hexagonal CoSn(10-10)/tetragonal AlGaAs2(001) [zincblende (100)] interface by r2SCAN+rVV10 (remark: this method failed a lab check: work of separation) => work of separation 1.60 J/m²
InSe(0001) [P-6m2]/tetragonal HfO2(101) interface by r2SCAN+rVV10 => work of separation 0.29 J/m², shortest distance across 3.11 Å, interface dipole -0.16 eV
Rh(001)/CeO2(111) by r2SCAN+rVV10 (remark: this method failed a lab check: a work of adhesion's change between two substrates) => work of separation 1.90 J/m², work of adhesion (at most twice the metal's surface energy) 1.90 J/m², contact angle 113 degrees
monoclinic LuNbO4(010)/rhombohedral GeSb2Te4(0001) interface by r2SCAN+rVV10 => work of separation 0.32 J/m², shortest distance across 3.22 Å, interface dipole 0.21 eV
cubic CuCl(110)/tetragonal CuGaS2(110) interface by r2SCAN+rVV10 => work of separation 0.80 J/m², shortest distance across 2.17 Å, interface dipole -0.14 eV
cubic La2Hf2O7(110)/cubic PbTiO3(110) interface by r2SCAN+rVV10 => work of separation 0.98 J/m², shortest distance across 2.08 Å, interface dipole 0.41 eV
orthorhombic RuSb2(010)/tetragonal GeO2(110) interface by r2SCAN+rVV10 => work of separation 0.59 J/m², shortest distance across 2.09 Å, interface dipole -0.67 eV
cubic Rb2TeCl6(111)/hexagonal InN(0001)A interface by r2SCAN+rVV10 => work of separation 0.86 J/m², shortest distance across 2.82 Å